DFT results

- RbMnSe2 (I-4m2), neutral Mn vacancy, 36-atom cell, from the pure elements: PET-OMat-S (machine-learned potential) E_form 1.6 eV
- AsLaPt (P6_3/mmc), neutral La vacancy defect (VLa), 24-atom supercell, elemental reference states: PBEsol E_form 4.9 eV
- In2N3Sc (P3m1), neutral In vacancy defect (VIn) (site 2 of 2), 24-atom supercell, elemental reference states: LDA (remark: doubtful: it includes the strain energy of another functional's geometry) E_form 6.8 eV
- CSiTiV (Pmm2), neutral vanadium vacancy defect (Va_V) (12-fold site), 32-atom supercell, elemental reference states: MACE-MPA-0 (machine-learned potential) E_form 1.8 eV
- C14 Laves phase ScTc2, neutral Sc vacancy defect (VSc), 36-atom supercell, Sc-rich conditions: r²SCAN E_form 4.4 eV
- Se2Te (C2), neutral O interstitial (O_i), 24-atom supercell, Te-rich conditions: LDA (remark: doubtful: it includes the strain energy of another functional's geometry) E_form -0.8 eV
- NbTe4W (P-3m1), neutral Te vacancy defect (VTe) (site 4 of 4), 48-atom supercell, elemental reference states: HSE06 (remark: doubtful: it includes the strain energy of another functional's geometry) E_form 1.5 eV
- La3Sn3Y2 (P6_3/mcm), neutral Y on the Sn site (YSn), 32-atom supercell, elemental reference states: LDA (remark: doubtful: it includes the strain energy of another functional's geometry) E_form 2.5 eV